Simulation summary

According to r2SCAN, a dilute Ga solute in C49 hafnium disilicide [Cmcm, #63] (remark: it replaces Si) has a ΔH<sub>soln</sub> (at solute saturation) of -0.18 eV and a volume difference relative to the pure host of 1.7 Å³ per solute atom. According to r2SCAN, Li<sub>4</sub>SeO<sub>5</sub>(001) surface [C2/c, #15] (Li termination above O and Li) has an azimuthally averaged tensile surface stress of 0.1 N/m. At the r²SCAN with HSE06 band edges level, a Cl dopant on an O site in Ca<sub>2</sub>Ge<sub>3</sub>O<sub>8</sub> [C2/m, #12] (most favourable growth environment for this defect, position 4i, (x, y, z) = (0.39, 0, 0.54)) shows a formation energy in the +1 charge state with the Fermi level at the valence band maximum of -1.37 eV and a formation energy in the -1 charge state with the Fermi level at the valence band maximum of 7.69 eV. According to r2SCAN, Hf on In's site next to Mo on In's site in bixbyite In2O3 [Ia-3] has a pairing energy (energy released on pairing) for Hf<sub>In</sub><sup>+1</sup> + Mo<sub>In</sub><sup>+2</sup> ⇌ (Hf<sub>In</sub>–Mo<sub>In</sub>)<sup>+3</sup> of -0.64 eV and a pairing energy (energy released on pairing) for Hf<sub>In</sub><sup>+1</sup> + Mo<sub>In</sub><sup>+1</sup> ⇌ (Hf<sub>In</sub>–Mo<sub>In</sub>)<sup>+2</sup> of -0.31 eV. At the r²SCAN with HSE06 band edges level, Ba on Sr's site in BaSrCu2Se2F2 [P4mm] (in the growth that favours it most) shows a formation energy in the 0 charge state with the Fermi level at the valence band maximum of 0.19 eV. At the r²SCAN+U level, orthorhombic yttrium chromite(001) surface (2 O termination above O) shows an E<sub>CBM</sub> − E<sub>SS</sub> (lowest unoccupied surface state) of 0.68 eV and an azimuthally averaged tensile surface stress of 1.5 N/m. According to r2SCAN, the neutral Zn vacancy in LN-type zinc metastannate (zinc chemical potential at its upper limit) has an E<sub>f</sub> (unrelaxed) of 7.11 eV and a change in net magnetisation of 2 μ_B. At the r2SCAN level, the (11-20) surface of Sr3NiRhO6 [R-3c] (ending in 2 Sr over 2 O) shows an azimuthally averaged tensile surface stress of 1.5 N/m.